When HfNbGa6 [P4/mmm] is calculated with r²SCAN, the closest Ga–Ga contact distance is 2.70 Å, the closest Hf–Ga contact distance is 2.70 Å and the closest Nb–Ga contact distance is 2.70 Å. When Sc6BiP2S3 [C2/m] is calculated with r²SCAN, the C46 is -10.0 GPa. We ran r2SCAN+U+rVV10 on In2MnPbI6 [R3] and found that its electron DOS mass mde is 1.4 m₀, its electron effective density of states (Nc) at room temperature is 4e+19 cm⁻³, its energy separation to the next conduction band of the same spin is 0.31 eV, its effective hole mass is 4.1 m₀, its density of states effective mass of holes is 6.0 m₀ and its valence-band effective DOS at room temperature is 3.7e+20 cm⁻³. When Ba2OSe [Pmn2_1] is calculated with r2SCAN+rVV10, the average Ba Bader charge is 1.44 e, the average O Bader charge is -1.47 e and the average Se Bader charge is -1.41 e.